DFT results

Formula & Space group & Theory & Remark & ρ$_{calc}$ [g cm⁻³] \\
\hline
CaCuPdF$_6$ & P4$_2$nm & r2SCAN & - & 4.41 \\
La$_4$IrAsTe$_2$ & P2/m & r2SCAN+rVV10 & - & 7.17 \\
AgPdF$_5$ & Immm & r2SCAN & - & 4.87 \\
YCr2O6 & P-31m & r2SCAN+U & - & 4.72 \\
K2Ta3Cl9 & C2/m & r2SCAN+rVV10 & - & 4.51 \\
Pt$_2$CuGa$_3$ & R$\bar{3}$c & r2SCAN & - & 11.1 \\
potassium nonachlorodimolybdate(III) & P6$_3$/m & r2SCAN+U+rVV10 & elastically unstable & 2.81 \\
MgIn5Sn4 & P4/mmm & r2SCAN & elastically unstable & 6.79 \\